First-principles data

crystal  symmetry  theory  work function [eV]
Ti4N(130) surface  Cmmm, orthorhombic  DFT (r2SCAN)  3.83